Calculated properties

## Sc2La2O5 (space group Imma)
r²SCAN results
magnetization M: 0.00 μB per atom

## In3AsP2 (space group Imm2)
r2SCAN+rVV10 results
magnetization M: 0.00 μB per atom

## ZnLi2Cl4 (space group Pnma)
r²SCAN results
magnetization M: 0.00 μB per atom

## AlSr2O3F (space group P4/nmm)
r²SCAN results
magnetization M: 0.00 μB per atom

## Zr3Y4O12 (space group P1)
r²SCAN results
magnetization M: 0.00 μB per atom

## WSrN3 (space group P2_1/c)
r2SCAN+rVV10 results
magnetization M: 0.00 μB per atom

## Ba3Ca3Sb2N2 (space group P63/mmc)
r2SCAN+rVV10 results
magnetization M: 0.00 μB per atom

## ZnMg2N2 (space group I4/mmm)
HSE results
magnetization M: 0.00 μB per atom